DFT results

At the r²SCAN level, La6Zn5Sn [Cmmm] shows a V/N of 27 Å3/atom.
According to r²SCAN, Zn2Ga4Sn [C2/m] has a V/N of 18 Å3/atom.
According to r²SCAN+rVV10, triclinic AuPuI$_{6}$ [#2] has a V/N of 38 Å3/atom.
According to r²SCAN, trigonal NaMgGaF$_{6}$ [#163] has a V/N of 12 Å3/atom.
At the r²SCAN level, tetragonal Pt$_{12}$CuIn$_{3}$ [#123] shows a V/N of 16 Å3/atom.
According to r²SCAN, V3CSe3 [P21/m] has a V/N of 17 Å3/atom.
According to r²SCAN, tetragonal Y$_{2}$MgGa [#123] has a V/N of 25 Å3/atom.
According to r²SCAN, tetragonal MnPd$_{12}$In$_{3}$ [#123] has a V/N of 16 Å3/atom.
At the r²SCAN level, monoclinic Pa$_{2}$N$_{3}$F [#12] shows a V/N of 14 Å3/atom.
According to r²SCAN, orthorhombic V$_{12}$PtGa$_{3}$ [#47] has a V/N of 14 Å3/atom.
According to r²SCAN+U, CsCeCr2O8 [C2/m] has a V/N of 20 Å3/atom.
At the r²SCAN level, orthorhombic HfZr$_{2}$NiIr$_{2}$Al$_{3}$ [#38] shows a V/N of 17 Å3/atom.